DFT results

* Y3Si2O6Cl5 (space group C2/m): r2SCAN + spin-orbit coupling energy separation of the spin-split valence bands 0.00 meV, spin-splitting coefficient α<sub>VB</sub> 0.00 eV Å, conduction-band spin splitting 0.00 meV, spin-splitting parameter α of the conduction band 0.00 eV Å
* parakeldyshite (ZrNa<sub>2</sub>Si<sub>2</sub>O<sub>7</sub>) (space group P-1, #2): r2SCAN + spin-orbit coupling energy separation of the spin-split valence bands 0.00 meV, spin-splitting coefficient α<sub>VB</sub> 0.00 eV Å, conduction-band spin splitting 0.00 meV, spin-splitting parameter α of the conduction band 0.00 eV Å
* sodium orthonitrate (space group Pbca, #61): r2SCAN + spin-orbit coupling energy separation of the spin-split valence bands 0.00 meV, spin-splitting coefficient α<sub>VB</sub> 0.00 eV Å, conduction-band spin splitting 0.00 meV, spin-splitting parameter α of the conduction band 0.00 eV Å
* MgLaH<sub>5</sub> (space group Cmcm, #63): r2SCAN + spin-orbit coupling energy separation of the spin-split valence bands 0.00 meV, spin-splitting coefficient α<sub>VB</sub> 0.00 eV Å, conduction-band spin splitting 0.00 meV, spin-splitting parameter α of the conduction band 0.00 eV Å